Simulation summary

crystal  system  theory  result
the second intermediate in the aqueous cleavage of the Ge-Ge bond of Ge(OH)2-Ge on an edge of a ten-atom cage cut from germanium and capped with H, as on a (100) face (a cluster model of germanium) by F⁻  3 further explicit waters, etchant at 1 mol/L, associative path; at this point: with the bond broken and a new group on the center  B3LYP-D4/C-PCM  Ge–Ge distance to the leaving group 4.307 Å; Ge-F bond length (entering group) 1.802 Å; angle subtended at the central atom by the added group and the leaving group 142 degrees
second transition state in the aqueous cleavage of the Ge-Ge bond of Ge(OH)2-Ge on an edge of a ten-atom cage cut from germanium and capped with H, as on a (100) face (a cluster model of germanium) by HF2⁻  3 further explicit waters, etchant at 1 mol/L, associative path; at this point: Ge-Ge breaks and H transfer  B3LYP-D4/C-PCM  Ge–Ge distance to the leaving group 3.674 Å; imaginary frequency magnitude 33 cm⁻¹
third transition state in the aqueous cleavage of the Ge-Ge bond of GeH2(GeH3)-GeH3 (a cluster model of germanium) by OH⁻  no further explicit waters, etchant at 1 mol/L, associative path; at this point: H transfer  B3LYP-D4/C-PCM  Ge–Ge distance to the leaving group 4.156 Å; imaginary frequency magnitude 1137 cm⁻¹
the second transition state in the aqueous cleavage of the Ge-Ge bond of Ge(OH)2-Ge on an edge of a ten-atom cage cut from germanium and capped with H, as on a (100) face (a cluster model of germanium) by water  3 further explicit waters, in pure water, direct path with no adduct; at this point: H transfer  B3LYP-D4/C-PCM  Ge–Ge distance to the leaving group 4.104 Å; imaginary frequency magnitude 1027 cm⁻¹
first transition state in the aqueous cleavage of the Ge-Ge bond of GeH(OH)2-GeH3 (a cluster model of germanium) by HF2⁻ with NH4⁺  3 further explicit waters, etchant at 1 mol/L, its parts already together, associative path; at this point: Ge-F forms  B3LYP-D4/C-PCM  Ge–Ge distance to the leaving group 2.425 Å; imaginary frequency magnitude 78 cm⁻¹; germanium–fluorine separation along the forming bond 2.461 Å; ∠(forming bond, bond to LG) 78 degrees
third transition state in the aqueous cleavage of the Ge-Ge bond of Ge(OGeH3)3-GeH3 (a cluster model of germanium under its native oxide) by HF  3 further explicit waters, etchant at 1 mol/L, associative path; at this point: 2 H transfers  B3LYP-D4/C-PCM  Ge–Ge distance to the leaving group 4.224 Å; imaginary frequency magnitude 193 cm⁻¹